Simulation summary

ScAlGe [No. 12], (100) surface plane, 4.1 Å thick
functional: r²SCAN
specific surface energy: 1.10 J/m²

CoPS [No. 14], (110) surface plane, 11.3 Å thick
functional: vdW-DF3-opt1
remark: doubtful: it includes the strain energy of another functional's geometry
specific surface energy: 1.99 J/m²

SrIrGe<sub>3</sub> [No. 107], (100) surface plane, 11.1 Å thick
functional: SevenNet-0 (machine-learned potential)
specific surface energy: 0.58 J/m²

half-Heusler LiZnAs [F-43m], (110) surface, 8.3 Å film
functional: rev-vdW-DF2
remark: doubtful: it includes the strain energy of another functional's geometry
specific surface energy: 0.64 J/m²

RhNi<sub>3</sub> [No. 221], (111) surface plane, 6.2 Å thick
functional: vdW-DF-cx
remark: doubtful: it includes the strain energy of another functional's geometry
specific surface energy: 2.60 J/m²

CoPt<sub>2</sub> [No. 141], (001) surface plane, 11.4 Å thick
functional: HSE
remark: doubtful: it includes the strain energy of another functional's geometry
specific surface energy: 2.17 J/m²

Pd<sub>5</sub>Au<sub>7</sub> [No. 12], (100) surface plane, 19.3 Å thick
functional: rev-vdW-DF2
remark: doubtful: it includes the strain energy of another functional's geometry
specific surface energy: 1.55 J/m²

Zr<sub>2</sub>ZnIn [No. 139], (100) surface plane, 4.3 Å thick
functional: GGA-PBEsol
specific surface energy: 1.57 J/m²